Compound, Symmetry, Case, Functional, Remark, Result
Cs2NaTa3O9, P-3m1, -, PBEsol, doubtful: two programs disagree under PBEsol, lowest optical phonon at the zone centre (negative if imaginary) -157.9 cm⁻¹
ordered ZnS0.75Se0.25, P-4m2, under an applied pressure of 8 GPa, PBEsol, -, lowest optical phonon at the zone centre (negative if imaginary) 56.45 cm⁻¹; mean electronic relative permittivity 6.388; long-wavelength refractive index (mean over directions) 2.527; birefringence (extraordinary less ordinary index) -0.004